* monoclinic Zn2TeO5 (C2/c, no. 15): r²SCAN+rVV10 m_e* 0.28 m₀
* orthorhombic CdAlSbTe (Pmn21, no. 31): r²SCAN+rVV10, without spin-orbit coupling, over all directions m_e* 0.11 m₀
* zircon-type ScAsO4 (I41/amd): HSE06 with spin-orbit coupling where it matters, over all directions m_e* 0.57 m₀
* tetragonal ordered Ba0.5Sr0.5ZrO3 (P4/mmm, no. 123): HSE06 with spin-orbit coupling where it matters, over all directions m_e* 0.58 m₀
* langasite-type La3Ga5ZrO14: HSE06 with spin-orbit coupling where it matters, over all directions m_e* 0.45 m₀
* orthorhombic ScInS3 (Cmc21, no. 36): r²SCAN, without spin-orbit coupling, over all directions m_e* 1.19 m₀
* Sr3CdO4 (Pm-3m): HSE06 with spin-orbit coupling where it matters, over all directions m_e* 0.24 m₀
* rhombohedral Zn2GeO4: HSE06 with spin-orbit coupling where it matters, over all directions m_e* 0.33 m₀
* rhombohedral AgNO3 (R3m, no. 160): HSE06 with spin-orbit coupling where it matters, over all directions m_e* 0.97 m₀
* rhombohedral CaHfN2 (R-3m, no. 166): HSE06 with spin-orbit coupling where it matters, over all directions m_e* 0.31 m₀
* LiLa(CN2)2 (P21/m): r²SCAN+rVV10, without spin-orbit coupling, over all directions m_e* 3.01 m₀
* cubic AcGaO3 (Pm-3m, no. 221): HSE06 with spin-orbit coupling where it matters, over all directions m_e* 0.28 m₀